gas-phase reaction cyclo[CH2CH2CHCHCHCHCHCH] → cyclo[CCCH2CH2CHCHCHCH] + H2
functional: r²SCAN-D4//PBE0-D3(BJ)
remark: not checked against measurements
heat of reaction, ΔH, at 298 K: 137.5 kJ/mol

product complex of the gas-phase protolysis TaH3Cp2 + PH3 → TaH3(PH2)Cp + CpH, multiplicity: singlet
functional: ωB97M-V//ωB97X-D3(BJ)
remark: not checked against measurements
enthalpy relative to the separated reactants at 298 K: 159.5 kJ/mol

(100)-oriented Si slab with a 2×1 reconstruction and every dimer atom singly terminated by Br, one impact of a neutral 50 eV Ar atom, incident at 30° from the normal, on a line that passes 1.73 Å from Br 2.1 Å above the top and 1.54 Å from Si 1.2 Å below the top, slab at 0 K, at the moment of the greatest force on the projectile
functional: DFT-r2SCAN
remark: not checked against measurements; one trajectory, not a mean
potential energy V (zero for the slab at rest with the projectile far away): 23.24 eV

bare Cu(111), reaction Me* → CH2* + H* (ligand's decomposition on a metal; following CH4 → Me* + H), 0.88 nm² cell
functional: r²SCAN+rVV10
Bader charge on the reacting C atom in the transition state: -0.53 e
Bader charge on the reacting H atom in the transition state: -0.13 e

(110)-oriented aluminum with 17.8 × 10¹⁴ bromine atoms/cm² added to its bare surface, recoil ejection of Br from the surface, 5.424 eV Br recoil perpendicular to and away from the surface, outermost site, 1 Br–Al surface bond, cell area 0.90 nm², 0 K, one run
functional: r²SCAN molecular dynamics
BrAl exit angle relative to the normal as it clears the surface: 30 deg
parallel kinetic energy E∥ of BrAl on clearing the surface: 0.26 eV
rotational and vibrational kinetic energy of BrAl on leaving the surface: 0.57 eV
slab kinetic energy as BrAl clears the surface: 1.13 eV
max. displacement in the slab as the BrAl group gets clear: 1.14 Å

reaction Al(Me-amd)(C2H5)2* → Al(C2H5)2* + Me-amd* on Al/Cu-terminated η2-CuAl(001) (axes b < c < a), Me-amd: N,N'-dimethylacetamidinate
functional: rev-vdW-DF2
Al-N separation at the saddle point for the dissociating bond: 2.91 Å
absolute value of the transition-state imaginary frequency, frozen slab: 77 cm^-1
net Bader charge of the adsorbate at the transition state: -0.65 e
zero-point vibrational energy correction to the forward reaction barrier: 0.01 eV

4H-carborundum, Mg–As defect pair (MgSi–AsSi), 4H polytype, charge 0, spin 1/2, on the quasi-cubic site of Si and the quasi-cubic site of Si, about C1 symmetry, nucleus: Si with 4 C at 1.85 to 1.89 Å, 1.85 Å from the atom with the most spin, the higher in isotropic coupling's size of 2 such
functional: DD-PBE0 on HSE06 geometries
remark: the isotropic part lacks core polarization
²⁹Si a_iso: 26.6 MHz
²⁹Si dipolar hyperfine coupling T (A∥ = a_iso + 2T): 0.43 MHz

amorphous InGaZnO4 with 6.9 OH per nm², band of the skeletal bend at Si bonded to two C, N and O (mixed with the skeletal bend at N bonded to two C and Si; In-O stretch of OH bonded to Ga and In; one mode per cell) at the reacting site before the step O-H* + O-SiMe2(NMe2)* → (O)2SiMe2* + HNMe2 (earlier: SiMe2(NMe2)2 binds at O-H and loses NMe2 as HNMe2), 1.2 nm² cell
functional: r²SCAN+rVV10
remark: one small patch, and a learned potential made the glass; less sure, as it couples to atoms that were held
fraction of the band's vibrational character from the assigned motion: 24 %

a Se vacancy with added N near the interface of amorphous Al2O3 on monolayer WSe2, 1.6 Å into the monolayer WSe2 from interface 1
functional: HISS
remark: one site in one model; shallow levels aren't counted; includes a wider rearrangement of the stack
charge state of lowest formation energy for EF at the WSe2 monolayer VBM: 0.00 e
most stable charge state for EF at the CBM of single-layer WSe2: -1 e

amorphous SiO2 with 4.1 × 10¹⁴ OH groups/cm², reaction (O)2ZrCl2* + H2O → (O)2ZrCl(OH)* + HCl (co-reactant's ligand exchange; following O-H* + ZrCl4 → O-ZrCl3* + HCl and then O-H* + O-ZrCl3* → (O)2ZrCl2* + HCl; the grafted Zr is bonded to two O and one OH of the surface), simulation cell of area 1.45 nm²
functional: rev-vdW-DF2//r²SCAN+rVV10
remark: not checked against measurements; one patch of a glass that a learned potential made
overall reaction energy ΔE (isolated reactants → isolated products): 0.37 eV
final-state energy with the by-product desorbed, referenced to the isolated reactants (best site found): 0.24 eV
ΔE (separated reactants → adsorbed products, before desorption): -0.15 eV
E_des of the gas-phase product: 0.52 eV

monoclinic hafnium(IV) oxide [P21/c], Pb substitutional on Hf (PbHf), charge -1, spin 1/2, about C1 symmetry, nucleus: O with 3 Hf at 2.08 to 2.21 Å and 1 Pb at 2.40 Å, 2.4 Å from the atom with the most spin
functional: DFT-HSE06
remark: this charge is never the stable one
¹⁷O A_iso: -43.1 MHz
anisotropic ¹⁷O hyperfine coupling constant b (A∥ = a + 2b): -8.60 MHz
¹⁷O quadrupole coupling constant: -1.21 MHz
electric field gradient asymmetry parameter: 0.16
spin-up minus spin-down electron count in the atom's Voronoi cell: 0.060 electrons
l = 0 projected spin population in the atom's PAW sphere: 0.005 electrons

BH3(ads) → BH2(ads) + H(ads) on Ru(0001) at a Cl precoverage of 6.9 nm⁻², A = 1.02 nm²
functional: optB88-vdW//rev-vdW-DF2
remark: the same calculation in rev-vdW-DF2 missed its lab check on clean surfaces' barriers; the saddle has no imaginary mode on a rigid slab; the saddle is mainly another motion than the bond's breaking
Ea from the adsorbed reactant: 0.14 eV
reverse Ea relative to isolated adsorbed products: 0.40 eV
difference in gas-referenced transition-state energy between the covered and clean surfaces (covered − clean): 1.20 eV

amorphous 1:1:2 indium-gallium-zinc oxide, Zn atom (bonded to 4 O; to 5 O without the defect; 2.40 Å from the defect) at an O vacancy holding one H (charge -1; as H on metal; the missing O was bonded to 1 In, 1 Ga and 1 Zn; nearest metals Ga at 1.7 Å, In at 2.2 Å, Zn at 2.4 Å, Zn at 3.1 Å and Zn at 3.2 Å)
functional: LAK on r²SCAN geometries
remark: such values missed their lab check; a learned potential made the glass; it may ionize in a larger cell; metals trap two of the electrons, and in HSE06 such forms are almost never as stable as charge +1
QCC C_Q for Zn-67: 35.5 MHz

CuAu-I ordered InGaAs2 [P-4m2], Ta on Ga's site, an ordered alloy, in its lowest form at each charge
functional: DFT-r2SCAN
remark: not checked against measurements
(+2/+1) level relative to the valence band maximum: 0.03 eV
pressure derivative of the (+2/+1) level position above the valence-band maximum: -25 meV/GPa
pressure derivative of the (+2/+1) level depth below the conduction-band minimum: 121 meV/GPa

reaction Rh(EtCp)(CO)2* → Rh(EtCp)(CO)* + CO* on Rh(111) precovered with 1.3 (EtCp) per nm², A = 1.57 nm²
functional: r²SCAN+rVV10//rev-vdW-DF2
remark: the same calculation in rev-vdW-DF2 missed its lab check on clean surfaces' barriers; the slab's lower magnetic state isn't used; the clean surface's value is doubtful
difference in gas-referenced transition-state energy between the covered and clean surfaces (covered − clean): -0.04 eV

gaseous Ni(CO)3, name: tricarbonylnickel
functional: binary-encounter-Bethe (BEB) theory on Hartree-Fock orbitals with an ωB97M-V threshold
remark: not checked against measurements; its ionization threshold is unsure
Maxwellian EII rate coefficient at kT_e = 2 eV: 1.9e-16 m³/s
Maxwellian EII rate coefficient at kT_e = 3 eV: 1.3e-15 m³/s
Maxwellian EII rate coefficient at kT_e = 5 eV: 8.9e-15 m³/s

amorphous SiO2 between Mo(110) electrodes with 1.8 more O per nm², O atom (bonded to 2 Si at 1.65 Å with an angle of 123°; 2.9 Å from the defect's centre; 3.3 Å into the amorphous SiO2 from the electrode's outer plane) at C on O's site (1.4 Å outside the electrode's outer plane) in a stack
functional: r²SCAN ΔSCF
remark: atoms' shifts narrowly missed their lab check; one small model of the interface; the stack has a lower, rebuilt form
O 1s CLS vs. the same atom with the defect absent: -0.55 eV

ZrO2 in non-crystalline form, reaction Zr-O + H2S → Zr-SH + H-O of one molecule with one Zr-O bond, for one 2.01 Å Zr–O bond chosen for its low-energy transition state, attacked Zr coordinated by 6 O, leaving O by 3 Zr, Zr–O–Zr angles 99° and 151° to that bond
functional: r²SCAN on r²SCAN+rVV10 geometries
remark: not checked against measurements; a learned potential made the glass; other bonds change too; the search is unsure in glasses with a metal
pre-reaction complex (PRC) formation energy from the free gas molecule and the empty glass host: 1.59 eV

Ti vacancy in a stack of monoclinic HfO2(001) between TiN(111) electrodes, 6.3×10¹³ cm⁻² in the electrode's outermost atomic plane at interface 1, on a site with bonds to 1 Hf, 3 N and 1 O
functional: DFT-r2SCAN
remark: one site in one model; the defect moves or rebonds away from this site
distance between the closest O and Hf atoms across the vacancy: 2.15 Å

gaseous Ti(CH2tBu)Cl3, name: trichloro(neopentyl)titanium
functional: PBE0-D3(BJ)//ωB97X-D3(BJ)
remark: not checked against measurements
vertical ionisation energy (VIE): 9.64 eV
vertical electron affinity EA_v: 1.76 eV
adiabatic electron affinity: 2.26 eV
negative-ion vertical detachment energy: 2.66 eV

amorphous In-Ga oxide (In:Ga = 3:1), In atom (bonded to 5 O; to 6 O without the defect; 2.16 Å from the defect) at an O vacancy (charge 0; the missing O was bonded to 4 In; nearest metals In at 1.5 Å, In at 2.2 Å, In at 2.2 Å, In at 2.5 Å and In at 3.7 Å)
functional: DFT-r2SCAN
remark: such values missed their lab check, which had only other elements; a learned potential made the glass; the sign means little, as η is near 1
¹¹⁵In nuclear quadrupole coupling constant (C_Q): -77 MHz
quadrupolar asymmetry parameter ηQ: 0.90

an extra Sc atom in organosilicate glass (SiCOH) with one methyl group to each Si, charge +1, mean over cells' lowest sites
functional: DFT-r2SCAN
remark: this method missed its lab check; the glass is a bond-switching model
d_min(Sc–X), X = any neighbouring atom: 1.89 Å

acid–base equilibrium [Pt(C2H3N3)(H2O)3]²⁺ ⇌ H⁺ + [Pt(C2H3N3)(OH)(H2O)2]⁺ in aqueous medium, ligand, in any protonation state: 1,2,4-triazole
functional: r²SCAN-D4/SMD//B3LYP-D4 with 12 explicit outer waters
remark: the same calculation in ωB97M-V/SMD missed its lab check; the method's mean absolute error on like measurements is 2.6 log units
pKa value at 25 °C: 1.5

Y monomer on Pt(100)
functional: transition-state theory on PBEsol with r²SCAN+rVV10's prefactor
remark: the same calculation in r2SCAN+rVV10 missed its lab check on barriers; the prefactor is assumed, and may be tenfold off
surface exchange rate per path for the adatom at 25 °C: 7e-05 s⁻¹
surface exchange rate per path for the adatom at 100 °C: 0.15 s⁻¹
surface exchange rate per path for the adatom at 250 °C: 920 s⁻¹
surface exchange rate per path for the adatom at 400 °C: 120000 s⁻¹